Computed values

La2MnO2Se2 [P-4m2] by r2SCAN + SOC => magneto-crystalline anisotropy energy density K_MCA -0.048 MJ/m³, MCA energy -0.045 meV per magnetic atom
Ni2VS4 [Imma] by r2SCAN + SOC => magneto-crystalline anisotropy energy density K_MCA 0.20 MJ/m³, MCA energy 0.048 meV per magnetic atom
BaY2Si2O7F2 [P-1], La on Ba's site, in the growth that favours it most by r2SCAN with HSE06 band edges => formation energy with the Fermi level at midgap -0.49 eV
PrCoGe [P4/nmm] by r2SCAN => DOS at the Fermi level 0.32 per eV per atom, γ_bare 2.22 mJ/(mol K²)
LaYCo2Si2 [P4mm] by r2SCAN + SOC => orbital magnetic moment of cobalt with spins along c 0.040 μ_B, Co orbital moment for magnetization along [1 −1 0] 0.038 μ_B
SiO2(100) [I-42d] on a stannite Cu2CdGeTe4(110) substrate by r2SCAN+rVV10 => ideal work of separation 0.55 J m⁻², potential step due to the interface dipole -0.64 eV
AgAuSe [Cmcm], 197Au Mössbauer spectrum by r2SCAN => gold quadrupole splitting Δ -4.16 mm/s, principal EFG component V_zz at the Au site -38.4 ×10²¹ V/m², (V_xx − V_yy)/V_zz at the Au site 0.34
Y3PdSi2 [Pnma] by r2SCAN => net spin moment 0.00 μB per atom
K2AgCoF6 [C2/m] by r2SCAN+U => potassium 3p occupation number per atom 6.0, potassium 3p band centre (filled states only, valence band top at zero) -12.12 eV, silver 4d occupation number per atom 9.9, silver 4d band centre (filled states only, valence band top at zero) -1.23 eV, cobalt 3d occupation number per atom 6.7, cobalt 3d band centre (filled states only, valence band top at zero) -5.66 eV
natrotantite (Na2Ta4O11), Ta monovacancy, site 6b at 0 0 0 by r2SCAN with HSE06 band edges => number of unpaired spins in charge state +3 2
BaIrPdGa2 [P4/nmm] by r2SCAN => magnitude of the Ir quadrupole coupling constant 240 MHz, highest ν_NQR(Ir) 120 MHz
β-KBiS2(11-20)/hexagonal MgTe(10-10) heterojunction by r2SCAN+rVV10 with HSE06 band edges (remark: this method missed its lab check) => conduction band offset ΔE_c (positive if lower in MgTe) -1.83 eV